Calculated properties

Within DFT (LDA), a Bi_{Fe}^0 center in BiFeO2S in No. 99 (30-atom cell, from the pure elements) (remark: doubtful: it includes the strain energy of another functional's geometry) is found to have a formation energy of 1.33 eV.
Within PET-OMat-S (machine-learned potential), a neutral Ge vacancy (next to 4 Si) in SiGe in I-4m2 (30-atom cell, Si-rich) is found to have a formation energy of 3.53 eV.